cubic YBi3Se4 (Pm-3m, #221) / DFT (LDA) / near-Fermi-level density of states (DOS, window half-width ≈ 0.4 eV): 0.704 states/eV per atom
NaPF6 (R-3) / DFT-PBEsol / unit cell dimension a: 5.172 angstrom / c-axis length: 13.76 angstrom
hexagonal TaNb6N7 (P-6m2, #187) / DFT-PBE (remark: doubtful) / C44: 218.4 GPa / ν_H: 0.216
α-lithium aluminium oxide, (11-20) facet, 8.5 Å thick film / HSE06@PBE / computed E_g: 5.18 eV
Ta3CN2 (Amm2), (010) surface, 4.6 Å film / RPBE / near-Fermi-level density of states (DOS, window half-width ≈ 0.2 eV): 1.062 states/eV per atom
monoclinic TiSn2SSe5 (Cm, #8), free-standing 2D crystal, number of layers: 2 / PBE+D3(BJ) / average nearest-neighbor distance: 2.597 angstrom / thickness between the outermost atoms: 9.213 angstrom / mean layer spacing: 5.976 angstrom
CdZnO2 (P3m1), neutral Zn vacancy (site 2 of 2), 32-atom cell, from the pure elements / PBEsol+D3 (remark: doubtful: it includes the strain energy of another functional's geometry) / ΔE_f: 5.72 eV
rhombohedral Zn3CdCl8 (R-3m, #166) / rev-vdW-DF2 / m_e*: 0.35 m0
beta-AlGaO3 (C2/m, #12), (100) facet, 5.9 Å thick film / DFT-PBEsol / E_vac − E_VBM: 6.90 eV
TiSn2S3Se3 (P3m1) / DFT-PBEsol / near-Fermi-level density of states (DOS, window half-width ≈ 0.4 eV): 0.162 states/eV per atom
orthorhombic CsNa2BO3 (Pmmn, #59), (100) facet, 14.7 Å thick film / PBE+D3(BJ) / CBM depth below vacuum: 2.06 eV
trigonal Ga3Al3As3SbP2 (P31m, #157) / DFT-PBEsol / enthalpy of formation: -0.35 eV/atom